DFT results

We ran PBEsol on ordered Ge₀.₂₅Si₀.₇₅O₂ (No. 156) and found that its theoretical VBM–CBM gap is 4.74 eV.